{"compound": "adsorbate-free W(100)", "system": "one impact of a neutral 8 eV He atom, incident along the normal, on a line that passes 1.86 Å from W at the top and 1.99 Å from W at the top, slab at 0 K, depths below the host's highest atom, negative above it", "method": "r2SCAN molecular dynamics", "remark": "one trajectory, not a mean", "distance from the projectile to its nearest atom (at 22.8 fs) [Å]": 1.46, "distance from the projectile to its nearest atom (at 26.6 fs) [Å]": 1.66, "distance from the projectile to its nearest atom (at 40.8 fs) [Å]": 1.78, "distance from the projectile to its nearest atom (at 49.3 fs) [Å]": 2.33, "distance from the projectile to its nearest atom (at 53 fs) [Å]": 2.69, "distance from the projectile to its nearest atom (at 60.2 fs) [Å]": 3.67}
{"compound": "(100)-oriented Si slab with a 2×1 reconstruction and every dimer atom singly terminated by Br", "system": "one impact of a neutral 25 eV Ar atom, incident along the normal, aimed at a point 0.1 Å from the highest atom, which is Br, on a line that passes 0.10 Å from Br 2.1 Å above the top and 0.70 Å from Si at the top, slab at 0 K, depths below the host's highest atom, negative above it", "method": "r2SCAN molecular dynamics", "remark": "one trajectory, not a mean", "distance from the projectile to its nearest atom (at 1.2 fs) [Å]": 3.88, "distance from the projectile to its nearest atom (at 7.1 fs) [Å]": 3.23, "distance from the projectile to its nearest atom (at 13 fs) [Å]": 2.58, "distance from the projectile to its nearest atom (at 19.2 fs) [Å]": 1.95, "distance from the projectile to its nearest atom (at 26.8 fs) [Å]": 1.56, "distance from the projectile to its nearest atom (at 33.9 fs) [Å]": 1.99}
{"compound": "adsorbate-free Pt(111)", "system": "one impact of a neutral 6.8 eV Xe atom, incident at 45° from the normal, on a line that passes 0.89 Å from Pt at the top and 1.11 Å from Pt at the top, slab at 0 K, depths below the host's highest atom, negative above it", "method": "r2SCAN molecular dynamics", "remark": "one trajectory, not a mean", "distance from the projectile to its nearest atom (at 118.7 fs) [Å]": 2.12, "distance from the projectile to its nearest atom (at 141.7 fs) [Å]": 2.46, "distance from the projectile to its nearest atom (at 200.7 fs) [Å]": 3.55, "distance from the projectile to its nearest atom (at 229.4 fs) [Å]": 3.74, "distance from the projectile to its nearest atom (at 258.1 fs) [Å]": 4.02, "distance from the projectile to its nearest atom (at 315.9 fs) [Å]": 4.83}
{"compound": "clean Si0.5Ge0.5(100) with the p(2×2) buckled-dimer reconstruction", "system": "one impact of a neutral 25 eV Ar atom, incident along the normal, on a line that passes 0.80 Å from Ge at the top and 1.81 Å from Ge 1.5 Å below the top, slab at 0 K, depths below the host's highest atom, negative above it", "method": "r2SCAN molecular dynamics", "remark": "one trajectory, not a mean", "distance from the projectile to its nearest atom (at 1.2 fs) [Å]": 3.85, "distance from the projectile to its nearest atom (at 7.1 fs) [Å]": 3.22, "distance from the projectile to its nearest atom (at 13.1 fs) [Å]": 2.60, "distance from the projectile to its nearest atom (at 19.2 fs) [Å]": 2.02, "distance from the projectile to its nearest atom (at 26.2 fs) [Å]": 1.59, "distance from the projectile to its nearest atom (at 28 fs) [Å]": 1.58}
{"compound": "pristine monoclinic HfO2(-111)", "system": "one impact of a neutral 25 eV Ar atom, incident along the normal, on a line that passes 0.83 Å from O 1.0 Å below the top and 1.46 Å from Hf 1.5 Å below the top, slab at 0 K, depths below the host's highest atom, negative above it", "method": "r2SCAN molecular dynamics", "remark": "one trajectory, not a mean", "distance from the projectile to its nearest atom (at 1.2 fs) [Å]": 3.58, "distance from the projectile to its nearest atom (at 7.1 fs) [Å]": 3.10, "distance from the projectile to its nearest atom (at 13 fs) [Å]": 2.57, "distance from the projectile to its nearest atom (at 19.1 fs) [Å]": 2.01, "distance from the projectile to its nearest atom (at 25.9 fs) [Å]": 1.73, "distance from the projectile to its nearest atom (at 36.3 fs) [Å]": 1.80}